Calculated properties

When an N atom (in NH; bonded to H, and to 3 Ir of the surface) of the adsorbed product of the step NH2* → NH* + H* (earlier: NH2 is adsorbed alone) on Ir(111) (clean surface) (coverage 0.98 per nm²) is calculated with r²SCAN ΔSCF on r²SCAN+rVV10 geometries (remark: not checked against measurements; the product may have lower forms), the work-function-corrected N 1s binding energy shift vs. N with 3 bonded H neighbours in NH$_3$ vapour (Φ of the adsorbate-free surface added) is -1.82 eV, the initial-state N 1s binding energy shift (vs. N bound to 3 H in gaseous NH$_3$, work function of the adsorbate-free surface added) is 3.61 eV and the final-state (FS) term of the N 1s CLS (ref. N bound to 3 H in NH$_3$ gas, adsorbate-free surface WF added) is -5.43 eV. We ran rev-vdW-DF2 on a parallel bilayer of BN sliding from Ab Bc to Ab Ca stacking (at +2% biaxial strain, sites lettered from the bottom, anions in capitals) (remark: not checked against measurements) and found that its maximum lateral force per unit area during interlayer sliding is 271 MPa. We ran r2SCAN meta-GGA on F on O's site next to N on O's site in HfSiO4 [I41/amd] (in its lowest form at each charge) (remark: the pair may not be bound; its two charges lie on unlike sites or axes; not checked against measurements) and found that its E(+2/+1) - E$_{VBM}$ is 0.04 eV, its rate of change with pressure of E$_T$ − E$_V$ for the (+2/+1) level is 1 meV/GPa and its d(E$_C$ − E$_T$)/dp, +2/+1 level is 23 meV/GPa. When a 5-atom Mn cluster on CH$_3$-terminated Si(111), with one CH$_3$ per top-layer Si atom (lowest flat-lying form) is calculated with r²SCAN+rVV10 (remark: the flat form may be barely stable, or a saddle; its magnetic state differs between methods), the minimum Mn–Mn distance within the cluster is 2.63 Å, the shortest adsorbate–H(surface) distance is 2.84 Å, the sum of the Bader charges of the cluster atoms is 0.16 e, the cluster-projected net spin moment, Hirshfeld scheme is 24.7 μB and the adhesion energy of the cluster to the support, without cluster relaxation energy (positive = attractive) is 0.68 eV. We ran DD-PBE0 on HSE06 geometries on a Sc–Sc defect pair ($\mathrm{Sc_{Hf}}$–$\mathrm{Sc_{Hf}}$) in ordered Hf$_{0.5}$Zr$_{0.5}$O$_2$ [Pc, No. 7] (polar orthorhombic phase, Hf and Zr in alternate (001) planes, charge -1, spin 1/2, about C1 symmetry, nucleus: O with 1 Sc at 2.06 Å, 1 Zr at 2.11 Å and 1 Hf at 2.16 Å, 2.63 Å from the atom with the most spin) (remark: this charge is never the stable one) and found that its isotropic hyperfine interaction with the oxygen-17 nucleus is -13.2 MHz, its anisotropic part b of the ¹⁷O hyperfine interaction (A∥ = a$_{iso}$ + 2b) is -13.2 MHz, its C$_Q$(¹⁷O) is 1.68 MHz and its spin density integrated over the atom's Voronoi cell is 0.077 electrons. We ran DFT-LDA on perovskite SrHfO3 with 1 In for Hf and 1 Nb for Hf in 8 formula units (lowest arrangement found, stress-free, space group P-1, pseudocubic axes a ≤ b ≤ c) (remark: the same calculation in r2SCAN+rVV10 missed its lab check) and found that its frequency of the soft mode polarized along a is 132 1/cm, its frequency of the soft mode polarized along b is 193 1/cm, its frequency of the soft mode polarized along c is 209 1/cm, its fraction of the a-axis ionic permittivity due to the soft mode is 0.16, its soft-mode dielectric strength normalised to the sum over all polar phonons (E ∥ b) is 0.17 and its soft-mode share of the c-axis lattice permittivity is 0.16. We ran HSE06 hybrid DFT on V_O in a-In-W-O (In:W = 14:1) (mean over 3 sites with 1 In around the O site, Fermi level at the conduction band minimum, against ½O2) (remark: a learned potential made the glass; not checked against measurements; single trapped electrons weren't searched, and may be lower in hybrids) and found that its formation energy in charge state +2 is 1.89 eV. We ran r²SCAN+rVV10 on a shorted capacitor of polar (Pca21) Hf0.5Zr0.5O2 (001) between Ti-ended TiN(111) electrodes (8 cation planes thick, ordered alloy, rock-salt TiN strained to fit the film, abrupt single-domain model, polarization counted from cubic fluorite, polarized from bottom to top, with one added O atom between cation planes 4 and 5 from the bottom, one per 79 Å², neutral cell, planes counted from the interface that the polarization points away from) (remark: not checked against measurements; the added atom left the layer that it was put in; the film became distorted at an interface) and found that its DOS at the Fermi level in cation layer 1 is 0.23 per eV per cation, its DOS at the Fermi level in cation layer 2 is 0.013 per eV per cation, its DOS at the Fermi level in cation layer 3 is 0.0018 per eV per cation, its DOS at the Fermi level in cation layer 4 is 0.00028 per eV per cation, its DOS at the Fermi level in cation layer 5 is 0.0011 per eV per cation and its DOS at the Fermi level in cation layer 6 is 0.013 per eV per cation.